Simulation summary

[DFT-HSE06] CrAlF6 [R-3], neutral aluminum vacancy, 32-site supercell, all Δμ = 0 relative to the elemental phases (remark: doubtful: it includes the strain energy of another functional's geometry): energy of formation = 14.26 eV
[vdW-DF-cx] InTaO4 [C2/m], (001) surface, 19.9 Å film (remark: doubtful: it includes the strain energy of another functional's geometry): γ_surf = 1.21 J m-2
[BLYP] Ga4As3N [Pm-3m]: electronic density of states near the Fermi level (within about 0.4 eV) = 0.518 states/eV per atom
[rev-vdW-DF2] TiHf2NbTe8 [P1], phosphorus at the tellurium position (site 8 of 8), sublattice concentration 1/16: electronic density of states near the Fermi level (within about 0.4 eV) = 0.449 states/eV per atom
[DFT-r2SCAN] Sc5Sb4S [I4/mmm], (100) surface, 6.0 Å film: electronic density of states near the Fermi level (within about 0.2 eV) = 0.578 states/eV per atom
[DFT-r2SCAN] Y6Al2O [Fm-3m]: heat of formation = -0.89 eV atom⁻¹
[DFT-HSE06] LiRhSe2 [P-3m1], (10-10) surface, 6.5 Å film: computed lowest direct band-gap energy E_dir = 1.017 eV
[DD-RSH-CAM] La2BiFeO6 [R3], neutral bismuth-on-lanthanum antisite defect (site 2 of 2), 30-atom supercell: computed maximum gap around the Fermi energy = 4.007 eV, computed E_LUMO − E_HOMO = 4.007 eV, total spin moment per cell = 15 μ_B, maximum local spin moment = 4.411 μ_B